DFT results

crystal & symmetry & system & method & remark & result \\
\hline
low-k organosilicate glass (SiCOH) with a 2:3 CH3:Si ratio (Si$_{27}$C$_{18}$O$_{45}$H$_{54}$ supercell) & - & reaction Si-O + H2O → Si-OH + H-O of one molecule with one Si-O bond, one typical bond, r = 1.62 Å, θ(Si–O–Si) = 150°, nearest neighbors of attacked Si: 3 O and 1 C, of leaving O: 2 Si & r²SCAN+rVV10 & this method missed its lab check on reaction energies; the glass is a bond-switching model & net reaction energy E$_{rxn}$ (reference: molecule in vacuum and empty glass matrix, negative values favorable) 0.07 eV \\
Ru & P63/mmc & Cr on Ru's site at the coherent twin boundary on (10-11) & r2SCAN meta-GGA & - & magnetic moment of Cr (on the tighter site in the fault plane) 1.47 μB; μ(Cr) far from the fault 1.89 μB \\